First-principles data

crystal & symmetry & case & functional & remark & near-Fermi-level density of states (DOS, window half-width ≈ 0.4 eV) [states/eV per atom] \\
\hline
FeRuY$_2$Si$_2$ & P-4m2 & gallium at the silicon position, 1 out of 8 & DFT-PBEsol & - & 0.864 \\
AlZr$_3$C & Cmcm & - & TASK & - & 0.570 \\
Ti5RuAlC3 & R3m & - & optPBE-vdW & - & 0.478 \\
RhCaGe$_2$ & C2/m & neutral antisite germanium on the rhodium sublattice, 32 atoms per supercell & hybrid DFT (HSE06) & - & 0.308 \\
MoNbN$_2$ & Pmma & neutral native nitrogen interstitial, 32 atoms per supercell & HISS & - & 0.271 \\
Al$_3$PdSc$_3$Si$_2$ & P31m & tin at the silicon position, 1 out of 6 & hybrid DFT (HSE06) & doubtful: the average over energy may be far from the value at the Fermi level itself, and can even change the other way & 0.333 \\
NbVSi & Pnma & - & DFT (r2SCAN) & - & 0.424 \\
L12 Ni3Ge & Pm-3m & - & MS1 & - & 0.633 \\